Calculated properties

[HSE06 hybrid DFT] amorphous SiO2 on amorphous InGaZnO4, Ga atom (bonded to 4 O at 1.82 to 1.95 Å; 3.2 Å from the defect's centre; 3.3 Å into the amorphous InGaZnO4 from the interface) at an O vacancy with 2 N in place of 2 O beside it (charge +2; 1.1 Å into the amorphous InGaZnO4 from the interface) in a stack (remark: one small model of the interface; includes a wider rearrangement of the stack; an unsure alignment): intrinsic-atomic-orbital (IAO) charge of Ga (ground state) = 1.11 e
[HSE06 hybrid DFT] Al2O3 on the Ga-terminated GaSb(001) surface, Ga atom (bonded to 1 H at 1.54 Å, 1 O at 1.86 Å and 2 Sb at 2.72 to 2.77 Å; 0.2 Å into the GaSb from the interface) in a stack (remark: one small model of the interface): intrinsic-atomic-orbital (IAO) charge of Ga (ground state) = 0.35 e
[HSE06 hybrid DFT] fully strained Al0.25Ga0.75N on (0001) GaN, Ga atom (bonded to 1 H at 1.83 Å and 4 N at 1.97 to 2.02 Å; bonded to the added H; 3.5 Å into the GaN from the interface at the Ga face (0001) of GaN) at interstitial H (charge -1; 2.9 Å into the GaN from the interface at the Ga face (0001) of GaN) in a stack (remark: one small model of the interface; the alloy is an ordered stand-in): intrinsic-atomic-orbital (IAO) charge of Ga (ground state) = 0.83 e
[HSE06 hybrid DFT] Al2O3/GaN(0001), Ga atom (bonded to 3 N at 1.99 to 2.05 Å; 1.8 Å from the defect's centre; 0.6 Å into the GaN from the interface at the Ga face (0001) of GaN) at an O vacancy (charge 0; 1.1 Å into the amorphous Al2O3 from the interface at the Ga face (0001) of GaN) in a stack (remark: one small model of the interface; the glass has partly ordered): intrinsic-atomic-orbital (IAO) charge of Ga (ground state) = 0.56 e